Simulation summary

Compound; Space group; Case; Theory; Result
NiP; Cmc21; -; r2SCAN meta-GGA; "mass density 6.08 g cm⁻³; energy relative to competing phases 45 meV/atom; cohesive energy per atom 4.46 eV/atom; total density of states (TDOS) at EF 0.37 per eV per atom"
monoclinic Zr₂GeO₆; C2/c; -; r²SCAN+rVV10; theoretical minimum direct band gap 4.68 eV
monoclinic Ga₃Te₂; C2/m; -; r²SCAN+rVV10; V/N 29 Å^3/atom
monoclinic InSiS; P2/m; -; r²SCAN+rVV10; V/N 22 Å^3/atom
RuOs2Ir; Amm2; -; r2SCAN meta-GGA; V/N 14 Å^3/atom
triclinic Sc₂IrO₅; P1̄; -; r2SCAN meta-GGA; "mass density 6.36 g cm⁻³; energy relative to competing phases 172 meV/atom; cohesive energy per atom 6.27 eV/atom; total density of states (TDOS) at EF 0.07 per eV per atom"
orthorhombic Ba₂ZnZrS₅; Pca2₁; ISPIN = 1; r2SCAN meta-GGA; V/N 26 Å^3/atom
tetragonal AgIn₂SbTe₂; I4̄m2; -; r²SCAN+rVV10; B0 45 GPa
orthorhombic yttrium orthoaluminate; Imma; -; AFQMC on cohesion (against r²SCAN); AFQMC correction to the cohesive energy 0.04 eV/atom
monoclinic Ba₂CuBO₅; C2/m; -; the learned potential PET-MAD, at its own relaxed structure and not DFT's; "mean atomic volume of the MLFF-optimized structure 16.46 Å^3/atom; formation energy ΔEf with structures relaxed and evaluated by a machine-learned interatomic potential -2.390 eV/atom; MLIP energy above competing phases (MLIP-relaxed structures) 45 meV/atom"
orthorhombic Er₃Ni₄Ge₄; Immm; (015) surface, ISPIN = 1; r2SCAN meta-GGA; specific surface energy 1.4 J m⁻²
cubic ordered Mg₀.₇₅Zn₀.₂₅O; Pm3̄m; -; HSE06 hybrid DFT; theoretical minimum direct band gap 5.29 eV
BaNi2Al; P21/m; -; r2SCAN meta-GGA; V/N 23 Å^3/atom
monoclinic Sc₄N; P2/m; -; r2SCAN meta-GGA; "largest site-resolved magnetic moment 0.25 μ_B; magnetic polarization J 0.00 T; magnitude of the spin polarisation of the Fermi-level density of states 0.00 %; energy of the lowest non-ferromagnetic order relative to the ferromagnetic state -6 meV per magnetic atom"
orthorhombic CsFeMoO₅; Pnma; -; r²SCAN+U; B0 22 GPa
orthorhombic CrNbO₅; Pnma; -; r²SCAN+U+rVV10; "mass density 3.29 g cm⁻³; energy relative to competing phases 123 meV/atom; total density of states (TDOS) at EF 0.18 per eV per atom"